Computed values

With r2SCAN-D4//ωB97X-D3(BJ), we obtain for the gas-phase ion-pair formation e⁻ + AlMe(Me-amd) → AlMe⁺ + Me-amd⁻ + e⁻ (Me-amd: N,N'-dimethylacetamidinato) (remark: not checked against measurements) a thermochemical threshold E<sub>th</sub>(0 K) of 9.52 eV.
Calculations on the gas-phase dissociative ionization e⁻ + i-C3F7 → CF3CF⁺ + CF3 + 2 e⁻ (parent molecule: heptafluoroisopropyl radical) with PBE0-D3(BJ)//ωB97X-D3(BJ) (remark: not checked against measurements) yield a thermochemical threshold E<sub>th</sub>(0 K) of 14.04 eV.
With r2SCAN-D4//ωB97X-D3(BJ), we obtain for the EI fragmentation C<sub>5</sub>F<sub>10</sub>O + e⁻ → [CF<sub>3</sub>]⁺ + (CF<sub>3</sub>)<sub>2</sub>CFCO + 2e⁻ (gas phase) (parent molecule: perfluoro(3-methyl-2-butanone)) a thermochemical threshold E<sub>th</sub>(0 K) of 12.31 eV.
Calculations on the gas-phase dissociative electron attachment e⁻ + SiH2Me2 → SiH2Me⁻ + CH3 with r2SCAN-D4//ωB97X-D3(BJ) (remark: not checked against measurements) yield a thermochemical threshold E<sub>th</sub>(0 K) of 2.55 eV.
Calculations on the SiHBrI + F⁻ channel of DEA to gaseous SiHFBrI with r2SCAN-D4//ωB97X-D3(BJ) (remark: not checked against measurements) yield a thermochemical threshold E<sub>th</sub>(0 K) of 2.95 eV.
With r2SCAN-D4//ωB97X-D3(BJ), we obtain for the gas-phase dissociative ionization e⁻ + Ga(OiPr) → Ga⁺ + OiPr + 2 e⁻ (remark: not checked against measurements) a thermochemical threshold E<sub>th</sub>(0 K) of 10.19 eV.
With B2GP-PLYP-D3(BJ)//ωB97X-D3(BJ), we obtain for the CF + C⁻ channel of DEA to gaseous C<sub>2</sub>F (parent molecule: fluoroethynyl radical) (remark: not checked against measurements) a thermochemical threshold E<sub>th</sub>(0 K) of 3.95 eV.
Calculations on the gas-phase dissociative ionization e⁻ + SMe → CH3 + S⁺ + 2 e⁻ (parent molecule: methanethiyl radical) with PBE0-D3(BJ)//ωB97X-D3(BJ) (remark: not checked against measurements) yield a thermochemical threshold E<sub>th</sub>(0 K) of 13.57 eV.
Calculations on the gas-phase dissociative electron attachment e⁻ + SiCl(NMe2) → Si(NMe2) + Cl⁻ with ωB97M-V//ωB97X-D3(BJ) (remark: not checked against measurements) yield a thermochemical threshold E<sub>th</sub>(0 K) of 1.02 eV.
With r2SCAN-D4//ωB97X-D3(BJ), we obtain for SiH<sub>3</sub>O⁻ formation by electron attachment to gas-phase SiH<sub>3</sub>OO with loss of a neutral oxygen atom (parent molecule: silylperoxyl radical) (remark: not checked against measurements) a thermochemical threshold E<sub>th</sub>(0 K) of -0.38 eV.
With B2GP-PLYP-D3(BJ)//ωB97X-D3(BJ), we obtain for the gas-phase dissociative ionization e⁻ + GeH(OMe)3 → GeH(OMe)2⁺ + OCH3 + 2 e⁻ (remark: not checked against measurements) a thermochemical threshold E<sub>th</sub>(0 K) of 10.88 eV.
Calculations on the gas-phase dissociative ionization e⁻ + AsO2(OH) → AsO(OH) + O⁺ + 2 e⁻ with r2SCAN-D4//ωB97X-D3(BJ) (remark: not checked against measurements) yield a thermochemical threshold E<sub>th</sub>(0 K) of 16.69 eV.